First-principles data

| Compound | Case | Functional | Remark | NQCC C_Q for ¹⁷O [MHz] | Electric field gradient asymmetry parameter |
|---|---|---|---|---|---|
| a-InGaZnO4 | O atom (bonded to 2 In and 2 Zn; 3.82 Å from the defect) at an O vacancy holding one H (charge -1; as H on metal; the missing O was bonded to 1 In, 1 Ga and 2 Zn; nearest metals Ga at 2.0 Å, In at 2.1 Å, Zn at 2.3 Å, Zn at 2.4 Å and In at 3.6 Å) | r2SCAN | such values missed their lab check; a learned potential made the glass; it may ionize in a larger cell; metals trap two of the electrons, and in HSE06 such forms are almost never as stable as charge +1 | 2.07 | 0.29 |